r2SCAN predicts that an H atom (of a hydroxyl; nearest O at 0.978 and 1.76 Å; its O has In at 2.05 Å (which has 6 O), In at 2.12 Å (6 O)) at interstitial H (charge +1; as a hydroxyl; nearest metals Ga at 2.3 Å, In at 2.5 Å, Zn at 2.5 Å, In at 2.8 Å and In at 3.4 Å) in amorphous InGaZnO4 (remark: such values missed their lab check, which had only other elements; a learned potential made the glass; includes a lasting rearrangement of the glass) has a ²H quadrupole coupling constant C_Q of 0.245 MHz and an electric field gradient asymmetry parameter of 0.10.
LAK on r2SCAN geometries gives an H atom (neighbours Zn at 1.68 Å (which has 4 O), In at 1.79 Å (4 O); nearest O at 2.44 and 2.48 Å) at an O vacancy holding one H (charge +1; as H on metal; the missing O was bonded to 2 In and 2 Zn; nearest metals Zn at 1.5 Å, In at 2.2 Å, In at 2.3 Å, Zn at 2.3 Å and Zn at 3.4 Å) in amorphous mixed oxide of indium, gallium and zinc in the atomic proportions 3:1:1 (remark: such values missed their lab check, which had only other elements; a learned potential made the glass) a ²H quadrupole coupling constant C_Q of 0.053 MHz and an electric field gradient asymmetry parameter of 0.65.
HSE06 on r2SCAN geometries predicts that an H atom (neighbours In at 1.82 Å (which has 5 O), In at 1.94 Å (5 O); nearest O at 2.36 and 2.54 Å) at interstitial H (charge -1; as H on metal; nearest metals In at 1.8 Å, In at 1.9 Å, Ga at 2.8 Å, In at 3.1 Å and In at 3.4 Å) in amorphous In-Ga oxide (In:Ga = 3:1) (remark: such values missed their lab check, which had only other elements; a learned potential made the glass; usually not the lowest form at this charge) has a ²H quadrupole coupling constant C_Q of 0.078 MHz and an electric field gradient asymmetry parameter of 0.05.
LAK on r2SCAN geometries gives an H atom (neighbours Zn at 1.72 Å (which has 4 O), In at 2.05 Å (4 O); nearest O at 2.79 and 2.85 Å) at an O vacancy holding two H (charge 0; as two H on metals; the missing O was bonded to 2 In and 1 Zn; nearest metals Zn at 1.9 Å, In at 2.2 Å, In at 2.4 Å, Zn at 3.2 Å and In at 3.4 Å) in amorphous indium zinc oxide with an atomic In:Zn ratio of 5:1 (remark: such values missed their lab check, which had only other elements; a learned potential made the glass; the structure isn't a minimum in HSE06) a ²H quadrupole coupling constant C_Q of 0.040 MHz and an electric field gradient asymmetry parameter of 0.61.
HSE06 on r2SCAN geometries gives an H atom (of a hydroxyl; nearest O at 0.973 and 2.42 Å; its O has Ga at 2.01 Å (which has 5 O), In at 2.20 Å (6 O)) at interstitial H (charge -1; as a hydroxyl; nearest metals Ga at 2.4 Å, Ga at 2.6 Å, In at 2.7 Å, Ga at 2.9 Å and In at 2.9 Å) in amorphous indium gallium oxide with an atomic In:Ga ratio of 1:2 (remark: such values missed their lab check, which had only other elements; a learned potential made the glass; metals trap two of the electrons, and in HSE06 such forms are almost never as stable as charge +1; includes a lasting rearrangement of the glass) a ²H quadrupole coupling constant C_Q of 0.279 MHz and an electric field gradient asymmetry parameter of 0.02.
r2SCAN predicts that an H atom (neighbours Ga at 1.54 Å (which has 3 O), In at 2.02 Å (6 O); nearest O at 2.27 and 2.38 Å) at an O vacancy with one H 3.2 Å away (charge -1; as H on metal; the missing O was bonded to 1 In and 2 Ga; the metals nearest to the vacant site are In at 1.7 Å, Ga at 1.7 Å, Ga at 2.2 Å, Ga at 2.6 Å and Ga at 3.5 Å) in amorphous indium gallium oxide with an atomic In:Ga ratio of 1:1 (remark: such values missed their lab check, which had only other elements; a learned potential made the glass; metals trap two of the electrons, and in HSE06 such forms are almost never as stable as charge +1; includes a lasting rearrangement of the glass) has a ²H quadrupole coupling constant C_Q of 0.093 MHz and an electric field gradient asymmetry parameter of 0.21.
r2SCAN predicts that an H atom (neighbours Ga at 1.67 Å (which has 3 O), In at 1.93 Å (5 O); nearest O at 2.48 and 2.51 Å; H at 1.89 Å) at an O vacancy holding two H (charge 0; as two H on metals; the missing O was bonded to 1 In and 2 Ga; nearest metals Ga at 1.6 Å, Ga at 2.1 Å, In at 2.4 Å, Ga at 3.2 Å and Ga at 3.6 Å) in amorphous indium gallium oxide with an atomic In:Ga ratio of 1:5 (remark: such values missed their lab check, which had only other elements; a learned potential made the glass) has a ²H quadrupole coupling constant C_Q of 0.050 MHz and an electric field gradient asymmetry parameter of 0.86.
HSE06 on r2SCAN geometries predicts that an H atom (neighbours In at 1.87 Å (which has 4 O), In at 2.00 Å (4 O); nearest O at 2.88 and 2.88 Å) at an O vacancy holding one H (charge +1; as H on metal; the missing O was bonded to 3 In and 1 Zn; nearest metals In at 2.2 Å, In at 2.3 Å, Zn at 2.7 Å, In at 2.7 Å and Zn at 3.6 Å) in amorphous mixed oxide of indium, gallium and zinc in the atomic proportions 10:1:1 (remark: such values missed their lab check, which had only other elements; a learned potential made the glass) has a ²H quadrupole coupling constant C_Q of 0.060 MHz and an electric field gradient asymmetry parameter of 0.16.
HSE06 on r2SCAN geometries gives an H atom (of a hydroxyl; nearest O at 0.974 and 2.18 Å; its O has Ga at 1.97 Å (which has 5 O), Ga at 1.97 Å (5 O)) at interstitial H (charge +1; as a hydroxyl; nearest metals Ga at 2.4 Å, Ga at 2.5 Å, Ga at 2.9 Å, Ga at 2.9 Å and In at 3.4 Å) in amorphous mixed oxide of indium, gallium and zinc in the atomic proportions 2:3:1 (remark: such values missed their lab check, which had only other elements; a learned potential made the glass) a ²H quadrupole coupling constant C_Q of 0.274 MHz and an electric field gradient asymmetry parameter of 0.05.
LAK on r2SCAN geometries predicts that an H atom (of a hydroxyl; nearest O at 0.978 and 2.10 Å; its O has Zn at 2.05 Å (which has 4 O), Ga at 2.08 Å (5 O), Zn at 2.15 Å (4 O)) at interstitial H (charge +1; as a hydroxyl; nearest metals Zn at 2.4 Å, Ga at 2.4 Å, Zn at 2.4 Å, Ga at 2.6 Å and Zn at 3.0 Å) in amorphous gallium zinc oxide with an atomic Ga:Zn ratio of 1:1 (remark: such values missed their lab check, which had only other elements; a learned potential made the glass) has a ²H quadrupole coupling constant C_Q of 0.257 MHz and an electric field gradient asymmetry parameter of 0.03.
HSE06 on r2SCAN geometries predicts that an H atom (neighbours Zn at 1.70 Å (which has 3 O), Zn at 1.71 Å (3 O), Zn at 2.13 Å (5 O); nearest O at 2.60 and 2.72 Å) at interstitial H (charge -1; as H on metal; nearest metals Zn at 1.7 Å, Zn at 1.7 Å, Zn at 2.1 Å, In at 3.4 Å and Zn at 3.5 Å) in amorphous indium zinc oxide with an atomic In:Zn ratio of 1:1 (remark: such values missed their lab check, which had only other elements; a learned potential made the glass; usually not the lowest form at this charge; includes a lasting rearrangement of the glass) has a ²H quadrupole coupling constant C_Q of -0.046 MHz and an electric field gradient asymmetry parameter of 0.55.
r2SCAN predicts that an H atom (of a hydroxyl; nearest O at 1.002 and 1.67 Å; its O has Ga at 1.87 Å (which has 4 O), Zn at 1.94 Å (4 O)) at interstitial H (charge -1; as a hydroxyl; nearest metals Ga at 2.3 Å, Zn at 2.4 Å, In at 3.0 Å, Ga at 3.1 Å and In at 3.1 Å) in amorphous mixed oxide of indium, gallium and zinc in the atomic proportions 1:1:2 (remark: such values missed their lab check, which had only other elements; a learned potential made the glass; it may ionize in a larger cell; metals trap two of the electrons, and in HSE06 such forms are almost never as stable as charge +1) has a ²H quadrupole coupling constant C_Q of 0.187 MHz and an electric field gradient asymmetry parameter of 0.15.
r2SCAN gives an H atom (neighbours Zn at 1.60 Å (which has 3 O), Zn at 1.73 Å (3 O), Zn at 2.19 Å (3 O); nearest O at 2.42 and 2.63 Å) at an O vacancy holding one H (charge -1; as H on metal; the missing O was bonded to 4 Zn; nearest metals Zn at 1.7 Å, Zn at 1.7 Å, Zn at 1.9 Å, Zn at 2.3 Å and Zn at 3.2 Å) in amorphous indium zinc oxide with an atomic In:Zn ratio of 1:2 (remark: such values missed their lab check, which had only other elements; a learned potential made the glass; it may ionize in a larger cell; metals trap two of the electrons, and in HSE06 such forms are almost never as stable as charge +1) a ²H quadrupole coupling constant C_Q of 0.056 MHz and an electric field gradient asymmetry parameter of 0.76.
HSE06 on r2SCAN geometries gives an H atom (neighbours Zn at 1.61 Å (which has 3 O), Ga at 1.84 Å (4 O); nearest O at 2.44 and 2.51 Å) at an O vacancy holding one H (charge -1; as H on metal; the missing O was bonded to 1 Ga and 3 Zn; nearest metals Ga at 1.6 Å, Zn at 1.8 Å, Zn at 2.1 Å, Zn at 2.7 Å and Ga at 3.2 Å) in amorphous gallium zinc oxide with an atomic Ga:Zn ratio of 1:5 (remark: such values missed their lab check, which had only other elements; a learned potential made the glass; metals trap two of the electrons, and in HSE06 such forms are almost never as stable as charge +1) a ²H quadrupole coupling constant C_Q of 0.048 MHz and an electric field gradient asymmetry parameter of 0.82.
HSE06 on r2SCAN geometries predicts that an H atom (of a hydroxyl; nearest O at 0.990 and 2.58 Å; its O has Ga at 2.09 Å (which has 6 O), In at 2.14 Å (4 O), In at 2.26 Å (6 O); H at 1.44 Å) at two interstitial H from a split H2 (charge 0; as one H on metal and a hydroxyl; the metals nearest to either H are In at 1.8 Å, Ga at 2.6 Å, In at 2.7 Å, In at 2.7 Å and In at 2.8 Å) in amorphous indium gallium oxide with an atomic In:Ga ratio of 2:1 (remark: such values missed their lab check, which had only other elements; a learned potential made the glass) has a ²H quadrupole coupling constant C_Q of 0.228 MHz and an electric field gradient asymmetry parameter of 0.01.
HSE06 on r2SCAN geometries gives an H atom (of a hydroxyl; nearest O at 0.980 and 1.91 Å; its O has Zn at 1.98 Å (which has 4 O), In at 2.21 Å (3 O)) at interstitial H (charge -1; as a hydroxyl; nearest metals Zn at 2.4 Å, In at 2.5 Å, Zn at 2.6 Å, In at 2.8 Å and In at 3.1 Å) in amorphous indium zinc oxide with an atomic In:Zn ratio of 2:1 (remark: such values missed their lab check, which had only other elements; a learned potential made the glass; metals trap two of the electrons, and in HSE06 such forms are almost never as stable as charge +1; includes a lasting rearrangement of the glass) a ²H quadrupole coupling constant C_Q of 0.251 MHz and an electric field gradient asymmetry parameter of 0.04.